Pd2Si [P63/mmc] by vdW-DF-cx (remark: doubtful: it includes the strain energy of another functional's geometry) => formation energy -0.52 eV atom⁻¹ [experimental value: Pd2Si (P-62m): formation enthalpy = -240 kJ/mol (298 K)]
CHf5N5Zr [Cm] by PET-OMat-S (machine-learned potential) => average volume per atom 11.9 A^3/atom
C4Pb3Zr [Pm], 3 GPa by PBEsol => theoretical density 9.779 g cm⁻³, avg. NN distance r_NN 2.012 Å, mean radius of the first coordination shell around the lead site 2.510 Å
CN2Nb2V [P-3m1] by SevenNet-0 (machine-learned potential) => softest optical mode frequency at q = 0 (negative if unstable) 84.49 cm⁻¹
ordered W0.25Mo0.75S1.5Se0.5 [Pm] by PBE+D3(BJ) => theoretical density 6.335 g cm⁻³, avg. NN distance r_NN 2.420 Å, cell length a 5.506 Å, lattice parameter b 3.183 Å, lattice parameter c 12.29 Å, β angle of the conventional unit cell 90.03 deg
ordered Mg0.25Cd0.5Zn0.25O [Cm], under uniaxial strain of -2.25% in the [100] direction by MACE-MPA-0 (machine-learned potential) => average volume per atom 14.5 A^3/atom
ReSTe [P-3m1], on the lattice of WSTe by LAK => electronic density of states near the Fermi level (within about 0.2 eV) 0.694 states/eV per atom
L10 PdZn [P4/mmm], in the unit cell of FePd by PBE => avg. NN distance r_NN 2.688 Å, mean bond length between the Zn site and its 12 nearest neighbours 2.695 Å
Mg3MnNi3O8 [R-3m] by PBE+U => largest atomic spin magnetic moment 3.110 μ_B
rock-salt NaF [Fm-3m], +2% uniaxial strain along [110] by GW (G0W0@PBE) => computed band gap 10.26 eV [experimental value: unstrained NaF (Fm-3m): band gap = 11.5 eV (approximate)]
TiAsCl [P3m1] by PBE+D3(BJ) => softest optical mode frequency at q = 0 (negative if unstable) 140.8 cm⁻¹
PbSi7 [Amm2] by PBEsol (remark: without LO-TO splitting) => ω_max(Γ) 485 cm⁻¹
Se2Te5Zn7 [R3m], (0001)-plane biaxial strain: -1.6% by PBE => electron band mass 0.09 m_0
AgLaOS [P3m1], sheared by +4.5% between the [1-100] and [0001] axes by PW91 => energy difference ΔE with respect to the unstrained lattice 1.303 meV atom⁻¹, shear stress 0.414 GPa
L12 Fe3Ga [Pm-3m] by PBE (remark: doubtful: it includes the strain energy of another functional's geometry) => formation energy -0.13 eV atom⁻¹
AgAlCu [Imm2], 3 GPa by SCAN => computed band gap 0.00 eV